DFT results

Formula & Space group & System & Theory & Remark & Result \\
\hline
gas-phase dissociative electron attachment e⁻ + YCl2(NHMe) → YCl2⁻ + NHMe & - & - & CCSD(T)//ωB97X-D3(BJ) & not checked against measurements & thermodynamic threshold (T = 0 K) 2.43 eV \\
t-Hf$_{0.5}$Zr$_{0.5}$O$_{2}$ (001) slab in vacuum (P42/nmc, 6 cation layers) & - & orientation referred to a 3.6 Å × 3.6 Å × 5.2 Å cell, cation planes alternately Hf and Zr, 1 surface O per 26 Å² on each face replaced with 2 F apiece & HSE06 on r2SCAN+rVV10 geometries & not checked against measurements; the film left that phase as it relaxed, and what it became depends on the search; the k-mesh can miss a band edge & average ionization potential of the two surfaces 8.94 eV; mean electron affinity of the two faces 3.25 eV; calculated band gap (counting any surface states) 5.70 eV \\
V_O–2F complex near the interface of a-HfO$_{2}$ on a-In$_{2}$O$_{3}$ & - & 6.5 Å from interface 1 on the amorphous In$_{2}$O$_{3}$ side & HISS & one site in one model; a lower structure may be missing; not checked against measurements & E$_{bind}$(2 F) referenced to free atoms, positive for binding, at E$_{F}$ = E$_{V}$ of a-In$_{2}$O$_{3}$ 5.09 eV; energy released on binding 2 free F atoms, for E$_{F}$ at mid-gap of amorphous In$_{2}$O$_{3}$ 6.65 eV; binding energy of 2 F relative to free atoms (positive = bound), with the Fermi level at the conduction band minimum of amorphous In$_{2}$O$_{3}$ 9.61 eV \\
Y3Pd2 & R-3 & r2SCAN structure & GGA-PBEsol & a lower, magnetic state may exist & ballistic conductance per unit area across the (0001) plane 0.314 ×10¹⁵ S/m²; ballistic conductance per unit area across the (10$\bar{1}$0) plane 0.261 ×10¹⁵ S/m²; ballistic conductance per unit area across the (11$\bar{2}$0) plane 0.260 ×10¹⁵ S/m²; ballistic conductance per unit area across the (10$\bar{1}$1) plane 0.277 ×10¹⁵ S/m² \\
t-Hf$_{0.5}$Zr$_{0.5}$O$_{2}$:Gd (P42/nmc) with 6.25% Gd on the cation sublattice and 1.56% charge-compensating V_O on the O sublattice & - & zero external stress, random alloy modelled by one Hf$_{15}$Zr$_{15}$Gd$_{2}$O$_{63}$ SQS & r2SCAN+rVV10 & not checked against measurements & pseudocubic short-axis length 5.093 angstrom; intermediate pseudocubic lattice parameter 5.102 angstrom; longest cell edge in the pseudocubic setting 5.174 angstrom \\
one tungsten atom on free-standing monolayer 1H-MoS$_{2}$ with a vacancy of one molybdenum and all its six sulfur neighbours & - & - & rev-vdW-DF2 on r2SCAN+rVV10 geometries & not checked against measurements; the empty opening is metastable; a trap on the path costs more to leave; assumes that the spin changes freely; leaving the opening costs more & activation energy for penetration of the sheet from the site where it lands 0.36 eV \\
HfSiO$_{4}$ & I4$_{1}$/amd, #141 & B–H defect pair ($\mathrm{B_{Si}}$–$\mathrm{H_{i}}$), charge 0, C1 symmetry, atom: the defect's H, with 1 O and 1 Hf as neighbours & r²SCAN & - & largest principal self-force constant with all other atoms frozen 46.5 eV/Å²; on-site force constant along the intermediate principal axis (all other atoms fixed) 3.52 eV/Å²; smallest eigenvalue of the on-site force-constant matrix with all other atoms held fixed 1.28 eV/Å²; H − D isotopic difference in harmonic zero-point vibrational energy (ZPVE) 90 meV \\
CCHCHCHCHC on Ir(111) & - & - & rev-vdW-DF2 & - & shortest C-Ir distance (adsorbate C, surface Ir) 2.00 angstrom; largest C-C bond length inside the adsorbate 1.50 angstrom \\